Calculated properties

Sr2PtZn3 (space group Fmmm, orthorhombic) by DFT (r2SCAN) => states at the Fermi level per eV per atom of its element (Sr 4d) 0.53, states at the Fermi level per eV per atom of its element (Pt 5d) 0.15, states at the Fermi level per eV per atom of its element (Zn 3d) 0.006
AuIn5Se8 (space group P-42m, tetragonal) by r2SCAN+rVV10 => volume 28.0 Å³/atom
Er3Ni13B2 (space group P6/mmm, hexagonal) by DFT (r2SCAN) => elastic constant (C11) 285 GPa, elastic constant (C12) 114 GPa, elastic constant (C13) 113 GPa, elastic constant (C33) 334 GPa, elastic constant (C44) 78.5 GPa
Zr2GaBi3 (space group P-4m2, tetragonal) by DFT (r2SCAN) => interband ε2 (3 eV) 26, interband ε2 (5 eV) 9.2